| formula | space group | case | method | remark | result |
|---|---|---|---|---|---|
| Pb2GeSn | R-3m | - | HSE06 | without LO-TO splitting | maximum zone-center phonon frequency (no LO-TO splitting) 236 cm⁻¹ |
| BaY4Ca | P4/mmm | - | WC | - | heat of formation 0.1 eV atom⁻¹ |
| WCu4Al3 | P4/mmm | - | LDA | - | calculated band gap Eg 0.0 eV |
| SrHfAs2O8 | P-3m1 | - | PBEsol | - | heat of formation -2.2 eV atom⁻¹ |
| Mg2EuAs2 | P-3m1 | - | r2SCAN | - | lowest ω_opt(Γ) (< 0 if imaginary) 98.00 cm⁻¹ |
| Ti6PtAl2 | P-62m | - | PBEsol | - | bulk modulus 132 GPa |
| ZnIn2TiO6 | R3 | uniaxially strained by -4.5% along [0001] | HSE06 | - | calculated band gap Eg 3.9 eV |
| Tl2Ga2Se3Te | R3m | +2.4% biaxial strain in the (0001) plane | PBE0+SOC | - | calculated minimum direct band gap 0.712 eV |
| Zr2CuSn | P4/mmm | - | SevenNet-l3i5 (machine-learned potential) | - | G_Hill 34.50 GPa; VRH-averaged elastic modulus E 93.32 GPa; C11 141.8 GPa; C12 72.55 GPa; C13 97.38 GPa; C33 133.4 GPa |
| NaYRuH6 | F-43m | - | PBE0 | - | calculated minimum direct band gap 4.779 eV; G_Hill 50.12 GPa; VRH-averaged elastic modulus E 122.1 GPa; C11 141.9 GPa; C12 37.24 GPa; C44 48.69 GPa |
| Xe | P63/mmc | - | SevenNet-l3i5+D3(BJ) (machine-learned potential) | without LO-TO splitting | maximum zone-center phonon frequency (no LO-TO splitting) 30 cm⁻¹ |
| ZrTi3N2 | Imma | at 4 GPa | r2SCAN+D3(BJ) | - | electronic density of states near the Fermi level (within about 0.4 eV) 0.472 states/eV per atom |